With DFT (PBEsol), we obtain for CuO (space group P42/mnm) a DOS near E_F (about ±0.2 eV) of 1.013 states/eV per atom. With DFT (r2SCAN), we obtain for delafossite CuInO2 (space group R-3m) (-3% uniaxial strain along [0001]) a lowest zone-center optical phonon frequency (negative if imaginary) of 119.5 cm^-1.